* orthorhombic CsRb₄I₅ (space group Immm): TASK calculated band gap E_g 7.0 eV